DFT results

- the reaction Ru(PhEt)(chd)* → Ru(cyclo[CH2CHCHCHCHCH])(PhEt)* + H* on Ru(10-15), PhEt: ethylbenzene, chd: 1,3-cyclohexadiene: r2SCAN+rVV10//rev-vdW-DF2 (remark: the same calculation in rev-vdW-DF2 missed its lab check) transition-state level on the energy profile, with the gas-phase reactant as zero -5.90 eV
- reaction Mo(CH2CHCH2)Cp(CO)2* → Mo(cyclo[CCHCHCHCH])(CH2CHCH2)(CO)2* + H* on Mo(110) precovered with 1.1 (Cp) per nm², slab area 1.75 × 10⁻¹⁴ cm² per cell: r2SCAN+rVV10//rev-vdW-DF2 (remark: the same calculation in rev-vdW-DF2 missed its lab check on clean surfaces' barriers) transition-state level on the energy profile, with the gas-phase reactant as zero -4.75 eV, change in transition-state energy from the clean surface, with both energies relative to the gas -0.10 eV